Calculated properties

## K<sub>2</sub>NaZn<sub>2</sub>H<sub>5</sub>C<sub>4</sub>O<sub>14</sub> (P2<sub>1</sub>/c)
r2SCAN+rVV10 results
occupation n_2p per C atom: 1.4
centre of gravity of the occupied C 2p states with respect to the top of the valence band: -6.08 eV
occupation n_2p per O atom: 4.9
centre of gravity of the occupied O 2p states with respect to the top of the valence band: -3.46 eV

## La<sub>2</sub>Ni<sub>4</sub>IrGe<sub>3</sub> (P-4m2)
r2SCAN results
Drude plasma energy ħΩ_p: 3.67 eV
√⟨v_F²⟩: 3.26 ×10⁵ m/s
λ × ρ<sub>0</sub>: 13.1 ×10⁻¹⁶ Ω m²
lowest plasma frequency ω<sub>p</sub>: 1.96 eV
maximum plasma energy ħω_p: 4.27 eV
resistivity × MFP along the best axis: 9.78 ×10⁻¹⁶ Ω m²